Simulation summary

Crystal  Case  Method  Remark  Preferred charge state in the p-type limit (Fermi level at the Si<sub>0.75</sub>Ge<sub>0.25</sub> VBM) [e]  Favored charge state under n-type-limit conditions, E<sub>F</sub> = E<sub>C</sub> of Si<sub>0.75</sub>Ge<sub>0.25</sub> [e]
Ge vacancy near the interface of HfO<sub>2</sub>/SiO<sub>2</sub> on Si<sub>0.75</sub>Ge<sub>0.25</sub>(001) strained in-plane to Si  at 3.1 Å into Si<sub>0.75</sub>Ge<sub>0.25</sub> off interface 4, the Si<sub>0.75</sub>Ge<sub>0.25</sub> (001) lower face bordering SiO<sub>2</sub>, with bonds to 2 Ge and 2 Si  HSE06 hybrid DFT  one site in one model; shallow levels aren't counted  1  -2